Simulation summary

amorphous InGaZnO₄ cooled from the melt at 270 K/ps, O atom (bonded to 1 In, 1 Ga and 1 Zn at 1.80 to 2.05 Å), defect-free, melt-quenched sample 8
functional: LAK on r2SCAN geometries
remark: such values missed their lab check; a learned potential made the glass
¹⁷O quadrupolar coupling constant C_Q: 3.99 MHz